HfRuSb (F-43m, no. 216) | r2SCAN | interband ε2 (0.5 eV) 11 | interband ε2 (0.75 eV) 1.8 | interband ε2 (1 eV) 1.1 | interband ε2 (1.25 eV) 1.5 | interband ε2 (1.5 eV) 5.1 | interband ε2 (2 eV) 9.7